First-principles data

rev-vdW-DF2//r2SCAN+rVV10 run on I/Cu(100) with 7.9 I atoms nm⁻² adsorbed on the originally clean surface, removal of one surface atom as Cu(g), cell area 1.01 nm² (remark: not checked against measurements; a rebuilt layer, which a real surface needn't reach; an upper bound) finished: E_rem, lowest value among the sites found, any ligands sourced from the surface = 3.60 eV
r2SCAN meta-GGA run on monoclinic HfO2 (space group P21/c), Al on Hf's site next to N on O's site, charge +3, at a 3-fold site of O, C1 symmetry, local vibrational mode: the highest of 2, mainly a stretch of O-N finished: KE(defect N)/KE(mode) = 0.56, fraction of the mode's kinetic energy on one O atom 1.30 Å from the defect N atom = 0.37, fraction of the mode's kinetic energy on one O atom 1.37 Å from the defect N atom = 0.05
HSE06 on r2SCAN geometries run on melt-quenched amorphous InGaZnO₄ (quench rate 270 K/ps), In atom (bonded to 6 O; 3.86 Å from the defect) at an O vacancy (charge +2; the missing O was bonded to 1 In and 3 Zn; nearest metals Zn at 1.9 Å, Zn at 2.1 Å, In at 2.6 Å, Zn at 2.9 Å and Ga at 3.3 Å) (remark: such values missed their lab check, which had only other elements; a learned potential made the glass; includes a lasting rearrangement of the glass) finished: ¹¹⁵In NQCC (C_Q) = -104 MHz
r2SCAN meta-GGA run on Ni₅Al₃ (space group Cmmm), geometry optimized at the r²SCAN level, axis convention c < a < b finished: areal ballistic conductance for transport normal to the (001) plane = 0.652 ×10¹⁵ S/m², areal ballistic conductance for transport normal to the (100) plane = 0.663 ×10¹⁵ S/m², areal ballistic conductance for transport normal to the (010) plane = 0.450 ×10¹⁵ S/m², areal ballistic conductance for transport normal to the (110) plane = 0.581 ×10¹⁵ S/m², areal ballistic conductance for transport normal to the (101) plane = 0.642 ×10¹⁵ S/m², areal ballistic conductance for transport normal to the (011) plane = 0.624 ×10¹⁵ S/m²
rev-vdW-DF2//r2SCAN+rVV10 run on Cl-terminated Si(100)-(2×1), one Cl per dimer atom, after substituting F for 5.1 Cl per nm², removal of one surface atom as SiF4(g), cell area 1.18 nm² (remark: not checked against measurements; an upper bound) finished: E_rem, lowest value among the sites found, any ligands sourced from the surface = 3.81 eV
r2SCAN-D4//PBE0-D3(BJ) run on gas-phase reaction Al(CH3)BrCl → AlBr + CH3Cl (remark: not checked against measurements) finished: ΔHr(T = 298 K) = 312.6 kJ mol⁻¹
HSE06 ΔSCF on r2SCAN+rVV10 geometries run on amorphous SiO2 with 4.1 F per nm², B atom (in BCl2; bonded to 2 Cl, and to O of the surface) of reacted BCl3 (split into BCl2 (on O) and Cl (on Si)), coverage 0.69 per nm² (remark: its lab check passed, but had no case like this; one small patch, and a learned potential made the glass; the surface is metastable, as it has a lower form; other products may be lower) finished: B 1s binding energy (referenced to the vacuum level of the adsorbate-free surface, calibrated to one measured line) = 199.63 eV
B2GP-PLYP-D3(BJ)//ωB97X-D3(BJ) run on gaseous RuEt(CO), name: carbonyl(ethyl)ruthenium (remark: not checked against measurements) finished: vertical ionisation energy (VIE) = 7.43 eV, E(neutral) − E(anion) with both at the neutral equilibrium geometry = 1.19 eV